Computed values

Task: estimate the r²SCAN+rVV10 result for the reaction GeH4(g) → GeH3* + H* (dissociative adsorption) at two top atoms that surface each other across a trough (bare Si and bare Si) on otherwise H-terminated Si(110) (1.25 nm² surface cell) (remark: the saddle may be that of another motion).
Answer: transition-state interatomic distance of the Ge–Si bond made in the reaction 3.48 Å, transition-state interatomic distance of the H–Si bond made in the reaction 1.72 Å, TS bond length of the Ge–H bond that is cleaved 1.66 Å and lower bound on the TS imaginary frequency 49 cm-1